Simulation summary

Task: estimate the EAM (force field) result for monoclinic Pd2Cu3 (C2/m, #12).
Answer: incompressibility 139 GPa

Task: estimate the PET-OMat-S (machine-learned potential) result for tetragonal Ti2ZrNi4Sb4 (I-42m, #121).
Answer: incompressibility 106 GPa